First-principles data

* Zr3C2O (C2/m): GGA-PBEsol density of states within about 0.4 eV of the Fermi energy 0.273 states/eV per atom, polycrystalline shear modulus in the Voigt-Reuss-Hill approximation 151.4 GPa, Hill Young's modulus E_H 371.4 GPa, Poisson's ratio (Voigt–Reuss–Hill average) 0.226, polycrystalline longitudinal elastic wave velocity v_l 7.839 km s⁻¹, transverse elastic wave velocity in the polycrystal 4.663 km s⁻¹
* Mg2WRh3 (P4/mmm), neutral O at an interstitial site, 24-atom simulation cell: optPBE-vdW density of states within about 0.4 eV of the Fermi energy 0.619 states/eV per atom
* BaLaSb (I4/mmm), neutral H at an interstitial site, 30-atom simulation cell: r2SCAN+SOC density of states within about 0.4 eV of the Fermi energy 1.010 states/eV per atom
* ScNbCo4 (F-43m), neutral missing Sc atom, 24-atom simulation cell: vdW-DF-cx density of states within about 0.4 eV of the Fermi energy 1.335 states/eV per atom